Simulation summary

According to rev-vdW-DF2, an adlayer of OH on Si-terminated C54-TiSi2(111) (1.36 nm² cell) (remark: not checked against measurements; the surface itself rearranges; may be far too high, as forms that rebuild the surface were set aside) has a mean energy of formation per adsorbate from H2O(g) and H2(g) at 8.8 per nm² of -1.13 eV, a mean energy of formation per adsorbate from H2O(g) and H2(g) at 11.0 per nm² of -1.09 eV and a mean energy of formation per adsorbate from H2O(g) and H2(g) at 13.2 per nm² of -1.07 eV.
According to optB88-vdW//rev-vdW-DF2, the TiSi(210) slab (bulk axes b < c < a) with a layer of F adatoms on its Si-terminated surface (periodic surface cell of 0.97 square nanometres) (remark: not checked against measurements; the surface itself rearranges) has an integral formation energy per adsorbate at 16.4 nm⁻², referred to gaseous F2 of -3.82 eV.
According to RPBE//rev-vdW-DF2, a layer of adsorbed NH on silicon-terminated NbSi2 (10-12) (periodic surface cell of 1.53 square nanometres) (remark: not checked against measurements; the surface itself rearranges) has a mean energy of formation per adsorbate from NH3(g) and H2(g) at 2.0 per nm² of -0.47 eV, a mean energy of formation per adsorbate from NH3(g) and H2(g) at 3.9 per nm² of -0.35 eV, a mean energy of formation per adsorbate from NH3(g) and H2(g) at 5.9 per nm² of -0.21 eV, a mean energy of formation per adsorbate from NH3(g) and H2(g) at 7.8 per nm² of -0.15 eV, a mean energy of formation per adsorbate from NH3(g) and H2(g) at 9.8 per nm² of -0.09 eV and a mean energy of formation per adsorbate from NH3(g) and H2(g) at 13.7 per nm² of 0.00 eV.
At the rev-vdW-DF2 level, I adatom overlayer on Ir(111) (periodic surface cell of 1.03 square nanometres) shows an integral formation energy per adsorbate at 1.0 nm⁻², referred to gaseous I2 of -2.01 eV, an integral formation energy per adsorbate at 1.9 nm⁻², referred to gaseous I2 of -1.96 eV, an integral formation energy per adsorbate at 2.9 nm⁻², referred to gaseous I2 of -1.92 eV, an integral formation energy per adsorbate at 3.9 nm⁻², referred to gaseous I2 of -1.89 eV, an integral formation energy per adsorbate at 4.8 nm⁻², referred to gaseous I2 of -1.80 eV and an integral formation energy per adsorbate at 5.8 nm⁻², referred to gaseous I2 of -1.71 eV.